DFT results

With DFT-r2SCAN, we obtain for a Zn atom (bonded to 4 O; 2.96 Å from the defect) at an O vacancy with one H 3.9 Å away (charge -1; as H on metal; the missing O was bonded to 1 Ga and 3 Zn; the metals nearest to the vacant site are Zn at 1.5 Å, Zn at 1.6 Å, Zn at 1.8 Å, Zn at 2.0 Å and Zn at 3.3 Å) in amorphous gallium zinc oxide with an atomic Ga:Zn ratio of 1:2 (remark: not checked against measurements; a learned potential made the glass; metals trap two of the electrons, and in HSE06 such forms are almost never as stable as charge +1; without the cell's charged background, about 0.2 eV higher per unit of positive charge; with the core hole its sign may differ) an initial-state Zn 1s binding-energy shift (relative to its element's mean in the defect-free film) of -0.18 eV and an initial-state Zn 1s binding-energy shift (relative to the same atom without the defect) of -0.14 eV.